| formula | symmetry | method | G [GPa] | Young's modulus E [GPa] | experiment |
|---|---|---|---|---|---|
| TaW4 | I4/mmm | r²SCAN | 141 | 364 | Ta0.2W0.8 (alloy, Im-3m): Young's modulus = 321 GPa (polycrystal, powder metallurgy, read from smoothed curve) |
| GaO | R-3 | r²SCAN | 40 | 107 | - |
| rhombohedral MnFe2VSbP6O24 | R3, rhombohedral | r2SCAN+U | 43 | 103 | - |
| monoclinic Cu2BaO4 | C2/m, monoclinic | r2SCAN+rVV10 | 27 | 70 | - |